Calculated properties

compound, space group, observed, functional, remark, ΔH_f [eV/atom]
1T-CrTe2, -, -, rev-vdW-DF2, -, -0.15
B2O3, R-3c, "B2O3 (α (hexagonal), P3121): formation enthalpy -1272.8 kJ/mol (single crystal)", DFT (LDA), doubtful: it includes the strain energy of another functional's geometry, -2.62